First-principles data

PBEsol ΔSCF on r2SCAN geometries run on amorphous HfO2 sandwiched between TiN(001) electrodes with 5.2 additional O atoms/nm², Hf atom (bonded to 7 O at 2.02 to 2.54 Å; 3.4 Å into the amorphous HfO2 from the electrode's outer plane) in a stack (remark: atoms' shifts narrowly missed their lab check; one small model of the interface; the stack has a lower, rebuilt form; the oxide's binding energies are probably too high) finished: difference of the Hf 4f binding energy from that of gaseous HfF4 (the solid's counted from the Fermi level, and the gas's from the vacuum level) = -8.74 eV
r2SCAN ΔSCF run on orthorhombic Hf0.5Zr0.5O2 slab between the (111) surfaces of two TiN electrodes, Hf atom (bonded to 6 O at 2.04 to 2.42 Å; 2.7 Å into the orthorhombic Hf0.5Zr0.5O2 from the electrode's outer plane that the polarization points away from) in a stack (remark: atoms' shifts narrowly missed their lab check; one small model of the interface; the stack's own moments are left out; a final state screened by an electron from the metal, up to 1 eV under the poorly screened one; the oxide's binding energies are probably too high) finished: difference of the Hf 4f binding energy from that of gaseous HfF4 (the solid's counted from the Fermi level, and the gas's from the vacuum level) = -8.71 eV
PBEsol ΔSCF on r2SCAN geometries run on Mo(110)/m-HfO2(010)/Mo(110) stack with 5.6 extra O atoms per nm², Hf atom (bonded to 7 O at 2.01 to 2.24 Å; 3.2 Å into the monoclinic HfO2(010) from the electrode's outer plane) in a stack (remark: atoms' shifts narrowly missed their lab check; one small model of the interface; the oxide's binding energies are probably too high) finished: difference of the Hf 4f binding energy from that of gaseous HfF4 (the solid's counted from the Fermi level, and the gas's from the vacuum level) = -8.67 eV
r2SCAN ΔSCF run on Ti3AlC(001)/a-HfO2/Ti3AlC(001) stack, Hf atom (bonded to 5 O at 2.05 to 2.32 Å, 1 Al at 2.76 Å and 1 Ti at 2.84 Å; 1.8 Å into the amorphous HfO2 from the electrode's outer plane) in a stack (remark: atoms' shifts narrowly missed their lab check; one small model of the interface; the stack's own moments are left out; a final state screened by an electron from the metal, up to 1 eV under the poorly screened one; the oxide's binding energies are probably too high) finished: difference of the Hf 4f binding energy from that of gaseous HfF4 (the solid's counted from the Fermi level, and the gas's from the vacuum level) = -10.10 eV
PBEsol ΔSCF on r2SCAN geometries run on monoclinic HfO2(010) between Pt(111) electrodes, Hf atom (bonded to 6 O at 1.99 to 2.28 Å; 3.2 Å into the monoclinic HfO2(010) from the electrode's outer plane) in a stack (remark: atoms' shifts narrowly missed their lab check; one small model of the interface; the oxide's binding energies are probably too high) finished: difference of the Hf 4f binding energy from that of gaseous HfF4 (the solid's counted from the Fermi level, and the gas's from the vacuum level) = -9.61 eV
PBEsol ΔSCF on r2SCAN geometries run on amorphous HfO2 between TaN(001) electrodes, Hf atom (bonded to 6 O at 2.02 to 2.31 Å and 1 N at 2.36 Å; 2.3 Å into the amorphous HfO2 from the electrode's outer plane) in a stack (remark: atoms' shifts narrowly missed their lab check; one small model of the interface; a final state screened by an electron from the metal, up to 1 eV under the poorly screened one; the oxide's binding energies are probably too high) finished: difference of the Hf 4f binding energy from that of gaseous HfF4 (the solid's counted from the Fermi level, and the gas's from the vacuum level) = -8.19 eV
r2SCAN ΔSCF run on monoclinic HfO2(010) between W(110) electrodes, Hf atom (bonded to 4 O at 2.03 to 2.17 Å and 3 W at 3.03 to 3.61 Å; 3.0 Å into the monoclinic HfO2(010) from the electrode's outer plane) in a stack (remark: atoms' shifts narrowly missed their lab check; one small model of the interface; a final state screened by an electron from the metal, up to 1 eV under the poorly screened one; the oxide's binding energies are probably too high) finished: difference of the Hf 4f binding energy from that of gaseous HfF4 (the solid's counted from the Fermi level, and the gas's from the vacuum level) = -9.08 eV
r2SCAN ΔSCF on HSE06+D3(BJ) geometries run on amorphous HfO2 on monolayer WSe2, mean line of the regular Hf atoms inside the amorphous HfO2 in a stack (remark: one small model of the interface) finished: difference of the Hf 4f binding energy from that of gaseous HfF4 (the solid's counted from the valence band maximum of monolayer WSe2, and the gas's from the vacuum level) = -9.08 eV